Calculated properties

SevenNet-0+D3(BJ) (machine-learned potential) gives a freestanding sheet of Mo$_2$S$_2$SeTe [Pm, no. 6] (1 monolayer) a cleavage energy of 0.55 J m-2.

r2SCAN meta-GGA predicts that the (100) face of AlSb (aluminum antimonide) [I-4m2, no. 119] (10.9 Å slab) has a D(E) averaged from about 0.2 eV below to about 0.2 eV above E$_F$ of 0.406 states/eV per atom.

r2SCAN+rVV10 gives a freestanding sheet of WMoSTe$_3$ [Cm, no. 8] (2-layer-thick film) (remark: doubtful) a CBM depth below vacuum of 4.46 eV.

DFT-LDA predicts that Bi substituting for Sn (site 1 of 2) in K2SnGeSb2 [P3m1] (1 in 8) (remark: doubtful) has a total magnetic moment per cell of 0.356 μ_B and a maximum site-projected spin moment of 0.059 μ_B.

EAM (force field) predicts that the (110) face of Pd-Au compound PdAu [Pm-3m, no. 221] (6.8 Å slab) has a surface energy per unit area of 1.24 J m-2.

MACE-MPA-0 (machine-learned potential) predicts that the (100) surface of LaAgOS [P4/nmm] (8.1 Å film) has a surface energy per unit area of 0.79 J m-2.

DFT (PBE) gives SnPtSe$_4$ (tin platinum selenide) [Imma, no. 74] a lowest zone-center optical phonon frequency (negative if imaginary) of 55.27 cm^-1.

Stillinger-Weber (force field) predicts that CdZnTe$_2$ (cadmium zinc telluride) [P3m1, no. 156] has a volume per atom of 31.0 Å³/atom.

PBE+D3 gives the (10-10) face of InAlO$_3$ (indium aluminum oxide) [P6$_3$/mmc, no. 194] (8.5 Å slab) a calculated lowest direct bandgap of 1.548 eV.

PBE+D3(BJ) predicts that a neutral S-site vacancy (V$_{\mathrm{S}}$) (site 2 of 3) in HfSSe [P3m1, no. 156] (supercell size: 36 atoms, reference: pure elements) has a formation energy E$_f$ of 4.31 eV.

DFT (PBEsol) gives rutile-type CrO$_2$ an a-axis lattice constant of 4.395 Å and a c lattice constant of 2.889 Å. Experimentally, CrO2 (P42/mnm) has a = 4.423, c = 2.917 Å (rutile, diffraction).

HSEsol predicts that the (010) surface of Ge2BiSbTe5 [Cm] (12.1 Å film) has a calculated band gap of 0.98 eV.

DFT (PBEsol) gives a neutral Zr-site vacancy (V$_{\mathrm{Zr}}$) in anatase-type ZrO$_2$ [I4$_1$/amd, no. 141] (30-atom cell, O-rich growth conditions) (remark: doubtful: it includes the strain energy of another functional's geometry) a formation energy E$_f$ of 7.09 eV.

DFT-LDA gives a neutral Sb-on-As antisite (site 1 of 4) in Ga3As2Sb [Cm] (36-atom cell, from the pure elements) (remark: doubtful: it includes the strain energy of another functional's geometry) a formation energy E$_f$ of 0.37 eV.

DFT (PBE) predicts that B$_3$AlP$_2$As$_2$ [Cm, no. 8] has a calculated band gap of 0.00 eV.

r2SCAN+D3(BJ)-ATM gives the Hf-Zr compound HfZr$_4$ [P-6m2, no. 187] a ΔH$_f$ of 0.00 eV atom⁻¹.

DFT (PBE) predicts that the (010) face of HfZrSi$_2$ (hafnium zirconium silicide) [Pmc2$_1$, no. 26] (5.3 Å slab) has a work function Φ of 3.97 eV.

DFT (PBE) gives a (001)-oriented Pd$_2$SiGe surface [P2$_1$, no. 4] (5.4 Å slab) (remark: doubtful) a D(E) averaged from about 0.2 eV below to about 0.2 eV above E$_F$ of 0.264 states/eV per atom.

DFT-LDA gives a (11-20)-oriented WC-type NbN surface (4.4 Å slab) a D(E) averaged from about 0.2 eV below to about 0.2 eV above E$_F$ of 0.852 states/eV per atom.

DFT (PBEsol) predicts that the (11-20) face of InGa$_2$As$_3$ (indium gallium arsenide) [P3m1, no. 156] (6.2 Å slab) has a CBM depth below vacuum of 4.75 eV.

r2SCAN meta-GGA predicts that the Sr-Ca compound Sr$_3$Ca [P6$_3$/mmc, no. 194] (remark: doubtful) has a D(E) averaged from about 0.4 eV below to about 0.4 eV above E$_F$ of 1.298 states/eV per atom.

DFT (PBEsol) gives the (100) face of Cs$_2$LiVS$_4$ (cesium lithium vanadium sulfide) [Fddd, no. 70] (7.3 Å slab) (remark: doubtful: the gap is so narrow that the bands may be crossed or inverted) a calculated band gap of 0.02 eV.

vdW-DF-C09 gives a sheet of alpha-PtO2 [P-3m1] (4 layers) a hole effective mass (harmonic mean over directions) of 1.772 m0.

DFT (PBEsol) predicts that the (010) surface of Si2N2O [Cmc21] (8.3 Å film) has an ionization potential of 6.58 eV.

SevenNet-0 (machine-learned potential) gives the (11-20) surface of GaAlN2 [P3m1] (6.3 Å film) a surface energy per unit area of 1.90 J m-2.

r2SCAN+D3(BJ) predicts that Mo$_4$Se$_5$S$_3$ [P1, no. 1] has a calculated largest gap near E$_F$ of 0.962 eV and a calculated HOMO-LUMO energy gap ΔE$_{HL}$ of 0.962 eV.

DFT (PBE) gives neutral Cu on the Al site (Cu$_{\mathrm{Al}}$) (next to 5 Al, 3 Cu, 2 Mo and 2 Ta) in Ta-Mo-Cu-Al compound TaMo$_2$Cu$_2$Al$_6$ [Cm, no. 8] (supercell size: 33 atoms, reference: pure elements) a formation energy E$_f$ of 0.99 eV.

DFT-LDA predicts that MnVO$_4$ (manganese vanadium oxide) [Cmmm, no. 65] has a D(E) averaged from about 0.4 eV below to about 0.4 eV above E$_F$ of 0.503 states/eV per atom, a degree of spin polarisation around E$_F$ of -30.06 % and a maximum site-projected spin moment of 2.314 μ_B.

r2SCAN+D3(BJ) predicts that Th$_4$O$_4$Se$_3$S [I4mm, no. 107] has a hole effective mass (harmonic mean over directions) of 0.387 m0.

DFT-LDA predicts that a S-on-Cl substitution (S$_{\mathrm{Cl}}$) (next to 2 K and 4 Rb) in K$_2$RbCl$_3$ (potassium rubidium chloride) [I4/mmm, no. 139] (site fraction 1/15) has a total magnetic moment per cell of 1 μ_B and a maximum site-projected spin moment of 0.439 μ_B.

DFT (PBE) gives the (0001) face of Zr-Ta compound Zr$_2$Ta$_3$ [R-3m, no. 166] (9.8 Å slab) (remark: doubtful: it includes the strain energy of another functional's geometry) a surface energy per unit area of 1.84 J m-2.

DFT (PBE) gives a (10-10)-oriented wurtzite GaN surface (11.2 Å slab) an ionization potential of 5.65 eV. As measured, GaN (P63mc) has an ionisation energy of 7.5 eV (p-type; sum of electron affinity and band gap).